{"compound": "MgCo2P2", "space_group": "I4/mmm", "method": "HSE06", "average DOS within approximately ±0.4 eV of the Fermi level [states/eV per atom]": 0.346}